Simulation summary

r²SCAN+rVV10 gives tetrakis(tert-butoxo)hafnium adsorbed on a full inhibitor layer of butylphosphonic acid (bound by BuPO3H2 → PC4H10O3* + ½ H2; 5.7 per nm²) on bare Ru(0001) surface (1.57 nm² cell) (remark: the reference layer relaxed to a lower form) a min. d(H···H) between adsorbate and inhibitor of 2.16 Å, a height of the precursor's Hf relative to the undisturbed layer's topmost non-H atom of 4.0 Å and a sum of the Bader net atomic charges over the adsorbed molecule of 0.01 e.